DFT results

amorphous Al2O3 with 7.2 F atoms/nm², surface Al atom (bonded to F and 3 O; 1.6 Å below the adsorbate-free surface's top heavy atom) beside intact adsorbed H2O2, adsorbed at a surface density of 0.90 × 10¹⁴ per cm²
functional: PBEsol ΔSCF on r²SCAN+rVV10 geometries
remark: its lab check passed, but had no case like this; one small patch, and a learned potential made the glass; the surface is metastable, as it has a lower form; its calibration, in a metal, may not carry over; a bond of the surface opens
binding energy E_b of the aluminum 2p3/2 level with respect to the vacuum level of the surface without adsorbates (calibrated to one measured line): 80.82 eV

F-covered AlN(0001) (3 F per 4 topmost Al), surface Al atom (bonded to 3 N; 2.0 Å below the adsorbate-free surface's top heavy atom) beside intact adsorbed SiH2Cl2, adsorbed at a surface density of 1.00 × 10¹⁴ per cm²
functional: HSE06 ΔSCF on r²SCAN+rVV10 geometries
remark: its lab check passed, but had no case like this; the slab has an unscreened polarization field; the slab's own field lowers the top's lines by roughly 0.55 eV against the substrate's; its calibration, in a metal, may not carry over; at best metastable, as a reacted form is lower; a bond of the surface opens
binding energy E_b of the aluminum 2p3/2 level with respect to the vacuum level of the surface without adsorbates (calibrated to one measured line): 80.81 eV